First-principles data

We ran r2SCAN+rVV10 on TaCl5 adsorbed on a full inhibitor layer of aniline (bound by aniline → C6H6N* + ½ H2; 1.9 per nm²), less one molecule per cell, on bare Ru(0001) (1.57 nm² cell) and found that its closest Cl···Ru contact, Cl of the molecule to Ru of the surface is 2.43 Å, its closest Ta···Ru contact, Ta of the molecule to Ru of the surface is 2.52 Å, its height of the precursor Ta atom above the topmost heavy atom of the undisturbed layer is 0.0 Å and its sum of the Bader net atomic charges over the adsorbed molecule is -0.89 e. We ran r2SCAN-D4//ωB97X-D3(BJ) on the gas-phase dissociative ionization e⁻ + GeCl3(NHMe) → GeCl3⁺ + NHMe + 2 e⁻ (remark: not checked against measurements) and found that its reaction threshold energy from thermochemistry at 0 K is 11.60 eV. When a Si atom (bonded to 3 Cl and Si) of intact adsorbed Si2Cl6 on non-crystalline Si$_{3}$N$_{4}$ functionalized with NH$_{2}$ at 4.3 groups/nm² and NH at 4.3 groups/nm² (adsorbate coverage of 0.86 per nm²) is calculated with PBEsol ΔSCF on r2SCAN+rVV10 geometries (remark: its lab check passed, but had no case like this; one small patch, and a learned potential made the glass; the surface is metastable, as it has a lower form), the binding energy E$_{b}$ of the silicon 2p3/2 level with respect to the vacuum level of the surface without adsorbates (calibrated to one measured line) is 106.49 eV and the ΔBE(Si 2p3/2) vs. the substrate peak is 1.38 eV. When the reaction Al-N + HBr → Al-Br + H-N of one molecule with one Al-N bond in non-crystalline AlN (at one 2.06 Å bond picked as typical, with the attacked Al bonded to 4 N, and the leaving N to 5 Al at angles of 90°, 96°, 110° and 154° to the bond, before the molecule comes) is calculated with r2SCAN+rVV10 (remark: a learned potential made the glass), the Bader charge on the attacked Al atom is 2.39 e and the net Bader charge on the departing N is -2.44 e.